Formula & Space group & Functional & Result \\
\hline
hexagonal Y(OH)3 & P63/m & DFT-r2SCAN & highest zone-centre vibrational wavenumber excluding the longitudinal-optical (LO) shift 3800 cm^-1; frequency ω of the phonon with the highest infrared intensity 167 cm^-1; relative contribution of the strongest band to the total infrared intensity 44 %; IR intensity of the strongest mode 1377 km/mol per formula unit; total integrated infrared absorption intensity per unit volume 51.80 km/mol per Å³ \\
KAlBr4 & P212121 & DFT-r2SCAN & highest zone-centre vibrational wavenumber excluding the longitudinal-optical (LO) shift 421 cm^-1; position of the strongest Raman peak between 120 and 400 cm⁻¹ 209 cm^-1; differential Raman cross-section per unit volume of the most intense peak between 120 and 400 cm⁻¹ 110.2 10⁻⁹ per cm and steradian; total Raman dS/dΩ (non-LO modes, 120–400 cm⁻¹) 117.1 10⁻⁹ per cm and steradian; integrated intensity of the strongest Raman peak between 120 and 400 cm⁻¹ relative to the whole spectrum 43 % \\
anti-rutile Ti$_{2}$N & - & DFT-r2SCAN & highest zone-centre vibrational wavenumber excluding the longitudinal-optical (LO) shift 643 cm^-1; wavenumber of the softest optical phonon 81 cm^-1; root-mean-square vibrational frequency 393 cm^-1 \\
Li$_{2}$OsSi & No. 166 & DFT-r2SCAN & highest zone-centre vibrational wavenumber excluding the longitudinal-optical (LO) shift 518 cm^-1; wavenumber of the softest optical phonon 112 cm^-1; root-mean-square vibrational frequency 345 cm^-1 \\